Computed values

According to r²SCAN+rVV10, orthorhombic niobium carbide Nb$_{3}$C$_{2}$ in Fddd has a plasma frequency for light polarized along a of 2.72 eV, a plasma frequency for light polarized along b of 3.22 eV, a Drude plasma frequency for E ∥ c of 2.20 eV and a maximum directional plasma frequency ω$_{p}$,max of 3.22 eV.
According to r²SCAN+rVV10, CsCl-type CaCd has a plasma frequency for light polarized along a of 6.63 eV, a plasma frequency for light polarized along b of 6.63 eV, a Drude plasma frequency for E ∥ c of 6.63 eV and a maximum directional plasma frequency ω$_{p}$,max of 6.63 eV.
At the r²SCAN+rVV10 level, triclinic Li$_{2}$Pt$_{2}$Sn intermetallic in P-1 shows a plasma frequency for light polarized along a of 3.96 eV, a plasma frequency for light polarized along b of 3.79 eV, a Drude plasma frequency for E ∥ c of 4.00 eV and a maximum directional plasma frequency ω$_{p}$,max of 4.87 eV.
At the r²SCAN+rVV10 level, hexagonal Li$_{2}$Pd intermetallic in P6/mmm shows a plasma frequency for light polarized along a of 4.67 eV, a plasma frequency for light polarized along b of 4.67 eV, a Drude plasma frequency for E ∥ c of 8.17 eV and a maximum directional plasma frequency ω$_{p}$,max of 8.17 eV.
At the r²SCAN+rVV10 level, NaSn2P2 in R-3m shows a plasma frequency for light polarized along a of 2.99 eV, a plasma frequency for light polarized along b of 2.99 eV, a Drude plasma frequency for E ∥ c of 1.71 eV and a maximum directional plasma frequency ω$_{p}$,max of 2.99 eV.
At the r²SCAN+rVV10 level, MoSi2-type Ti$_{2}$Pd shows a plasma frequency for light polarized along a of 4.91 eV, a plasma frequency for light polarized along b of 4.91 eV, a Drude plasma frequency for E ∥ c of 4.00 eV and a maximum directional plasma frequency ω$_{p}$,max of 4.91 eV.
At the r²SCAN level, orthorhombic HfTe$_{5}$ (hafnium pentatelluride) in Cmcm shows a plasma frequency for light polarized along a of 1.18 eV, a plasma frequency for light polarized along b of 0.18 eV, a Drude plasma frequency for E ∥ c of 1.24 eV and a r2SCAN Drude plasma frequency averaged in the layer plane of 1.21 eV.
At the r²SCAN+rVV10 level, trigonal LiSb$_{4}$Te$_{7}$ in P3m1 shows a plasma frequency for light polarized along a of 1.65 eV, a plasma frequency for light polarized along b of 1.65 eV, a Drude plasma frequency for E ∥ c of 1.07 eV and a maximum directional plasma frequency ω$_{p}$,max of 1.65 eV.